{"compound": "Ti_2 cluster adsorbed on Cu(100)", "system": "lowest total energy among the structures sampled, no cluster-surface reaction", "method": "DFT-PBEsol", "remark": "the same calculation in r2SCAN+rVV10 missed its lab check", "average adatom–adatom binding energy per atom of the cluster, isolated-adatom reference (positive = attractive) [eV]": 0.45, "energy cost of splitting off one atom as an isolated adatom [eV]": 0.90, "per-atom energy with the bulk metal as zero [eV]": 1.24, "mean adsorption energy per atom relative to free atoms (positive = exothermic) [eV]": 4.58}
{"compound": "AlN(10-10), with one OH on each top Al and one H on each top N, after replacing 6.5 OH per nm² by F", "system": "removal of one surface atom as AlF3(g), 0.93 nm² cell", "method": "r2SCAN+rVV10", "remark": "not checked against measurements; an upper bound; the starting surface has a lower form", "E_rem, lowest value among the sites found, any ligands sourced from the surface [eV]": 7.87}
{"compound": "wurtzite AlN with B on 25% of the cation sites, with the dopants filling whole columns along c", "system": "stress-free, Al36B12N48 cell", "method": "r2SCAN+rVV10", "piezoelectrically stiffened longitudinal sound velocity along the c axis [km s⁻¹]": 10.93}
{"compound": "wurtzite-type GaN(0001) capacitor with Ti-terminated TiN(111) electrodes at zero bias", "system": "monodomain film of 8 cation layers, rocksalt TiN electrodes strained to the film lattice, sharp interfaces, layer index increasing along P", "method": "r2SCAN+rVV10", "remark": "not checked against measurements; the electrode is strained by up to 6.6%", "electronic density of states D(EF) in cation layer 1 [per eV per cation]": 0.059, "electronic density of states D(EF) in cation layer 2 [per eV per cation]": 0.0057, "electronic density of states D(EF) in cation layer 3 [per eV per cation]": 0.00097, "electronic density of states D(EF) in cation layer 4 [per eV per cation]": 0.00012, "electronic density of states D(EF) in cation layer 5 [per eV per cation]": 0.00019, "electronic density of states D(EF) in cation layer 6 [per eV per cation]": 0.0016}
{"compound": "monoclinic HfO2", "space_group": "P21/c", "system": "interstitial Hf, net spin 1 μB at charge +1 and 0 μB at charge 0, in a metastable form at charge +1", "method": "DFT-r2SCAN", "remark": "such energies were too low in their lab check", "vertical photoluminescence energy for electron capture at charge +1 [eV]": 0.12, "Franck-Condon photoionization energy for electron release from charge 0 [eV]": 1.46}
{"compound": "amorphous In-Ga-Zn oxide (In:Ga:Zn = 1:3:6)", "system": "O atom (neighbours Zn at 1.91 Å (which has 4 O), Zn at 1.96 Å (4 O), Zn at 1.97 Å (4 O), Zn at 2.09 Å (5 O)), defect-free, quenched sample 4, 1 eV broadening, energy scale calibrated to ZnO's measured peak", "method": "LAK with a full core hole on r2SCAN geometries", "remark": "not checked against measurements; a learned potential made the glass", "O K-edge XANES peak height (absolute cross section, peak 1 of 2) [Mb]": 1.11, "peak absorption cross section at the oxygen K edge (2nd peak out of 2) [Mb]": 0.49}
{"compound": "clean GaSb(110)", "system": "reaction Zn (adatom) + Ga (top layer) → Zn (top layer) + Ga (adatom) (an adatom's exchange into the top layer), 1.58 nm² cell", "method": "rev-vdW-DF2//r2SCAN+rVV10", "remark": "not checked against measurements", "energy barrier [eV]": 0.80, "activation energy of the reverse reaction [eV]": 0.68}
{"compound": "solid Ti(C4H9O)(C6H6NO)2(OiPr) (C4H9O has SMILES CC(C)C[O-], C6H6NO has SMILES [O-]Cc1ccccn1)", "system": "molecular crystal, space group P21/c, 4 formula units per primitive cell", "method": "r2SCAN+rVV10//rev-vdW-DF2", "remark": "the same calculation in rev-vdW-DF2 missed its lab check on differences between like compounds", "electronic sublimation energy (no vibrational corrections) [kJ/mol]": 180.0, "enthalpy of sublimation at 298 K, estimated as the static sublimation energy minus 2RT [kJ/mol]": 175.1}
{"compound": "zinc-blende SiGe", "space_group": "F-43m", "system": "Mn on Si's site, an ordered alloy, net spin 3 μB at charge 0 and 4 μB at charge -1", "method": "DFT-HSE06", "remark": "may be a broken-symmetry spin state; such barriers missed their lab check, and real ones can be far lower", "Marcus activation energy for electron capture by the defect in charge state 0 [eV]": 1.27, "Eb (Marcus), hole capture, q = -1 [eV]": 0.29}
{"compound": "bare, unpassivated amorphous InGaZnO4", "system": "C atom (bonded to 2 O and C) of intact adsorbed acetic acid, adsorbed at an areal density of 0.86/nm²", "method": "r2SCAN ΔSCF on r2SCAN+rVV10 geometries", "remark": "not checked against measurements; one small patch, and a learned potential made the glass; at best metastable, as a reacted form is lower; less sure, as electrons probably drifted into a level that the hole pulls down", "C 1s CLS vs. the C site with 2 O and one C as bonded neighbors in gas-phase AcOH [eV]": -0.55, "core-hole screening contribution to the C 1s binding energy shift with respect to C bound to 2 O and another C in gaseous AcOH [eV]": -1.81}
{"compound": "Si32P4O74 supercell representing PSG with Si/P = 8", "system": "one N2 molecule, transition-state structure in a ring of 6 Si, 1 P and 7 O atoms at the bottleneck of a single cell, with a closest contact of 2.55 Å (N–O), centered 1.99 Å from the nearest atom in the unperturbed amorphous network", "method": "r2SCAN+rVV10", "remark": "the glass is a bond-switching model", "total Bader charge of the molecule [e]": -0.02, "intramolecular bond length [Å]": 1.112, "largest atomic displacement u_max (glass atoms only) [Å]": 0.69, "host strain energy [eV]": 0.63}
{"compound": "bulk InAs (F-43m) in which 3.7% of the indium sites are occupied by magnesium (impurity density 6.6×10²⁰ cm⁻³)", "system": "neutral dopant repeated periodically, cell clamped at the dopant-free r2SCAN+rVV10 lattice, SO coupling ignored", "method": "DFT-r2SCAN", "remark": "the same calculation in HSE06 missed its lab check", "rigid-band blue shift of the absorption edge of the undoped host at the same hole density [eV]": 0.431, "m_opt (pristine host, rigid-band model, equal hole density) [m_e]": 0.478, "bare plasma energy for the same number of holes in the rigid bands of the undoped host [eV]": 1.38}
{"compound": "Co(P2O7)(H2O)4²⁻ ion in water solution", "system": "octahedral, quartet, ligand bound by 2 phosphoryl O; ligand, in any protonation state: pyrophosphate", "method": "B3LYP-D4/C-PCM with no outer waters", "bond distance d(O–H) for the H with the most positive atomic charge [Å]": 0.971, "ZPE correction [kJ/mol]": 338.2, "coordination number of cobalt": 6}
{"compound": "V_O defect in the interface region of a-HfO2 on a-InGaZn4O7", "system": "6.6 Å into the amorphous InGaZn4O7 from interface 2, total charge +1, reaction: H in the O vacancy → the vacancy + H on a nearby anion", "method": "HISS", "remark": "one path at one site in one model; an end point may not be fully relaxed; the path dips below its start; the products have a lower arrangement; not checked against measurements", "energy of reaction (final minus initial state) [eV]": 0.37}
{"compound": "α-Al2O3", "space_group": "R-3c", "system": "Ni in an interstitial position (Ni(i))", "method": "DFT-HSE06", "nearest-neighbor Ni-O distance (charge state +3) [Å]": 1.83, "nearest-neighbor Ni-O distance (charge state +2) [Å]": 1.96, "nearest-neighbor Ni-O distance (charge state +1) [Å]": 2.00, "nearest-neighbor Ni-O distance (charge state 0) [Å]": 1.83, "nearest-neighbor Ni-O distance (charge state -2) [Å]": 1.95}
{"compound": "H-transfer step from adsorbed CH3C(CH)C(CH2)CH3 to the Ru(10-11) surface, CH3C(CH)C(CH2)CH3* → CH3C(CH)C(CH)CH3* + H*", "method": "optB88-vdW//rev-vdW-DF2", "remark": "not checked against measurements", "reaction energy for separately adsorbed reactants and products [eV]": -0.48}